First-principles data

Calculations on As2 Ca5 Sb2(110) surface in Cmce (top layer a half layer of Ca, then Ca and Sb) with r²SCAN+rVV10 yield a tensile surface stress averaged over directions of 1.0 N/m. With r²SCAN+rVV10 with HSE06 band edges, we obtain for the Ba(Sc) defect in Ag1 Ba1 Sc1 Se3 in P2_1/m a transition level above valence band (0/-1) of 0.03 eV and a transition level below conduction band (0/-1) of 1.39 eV. Calculations on the (110) surface of CaB3O5(OH) in Pna21 (ending in H over O and H, from the bulk band edges) with HSE yield an electron affinity of 0.70 eV. With r²SCAN+U, we obtain for the (010) surface of SrVO3 in P21/m (ending in SrVO3 over SrVO3) a tensile surface stress averaged over directions of 0.6 N/m.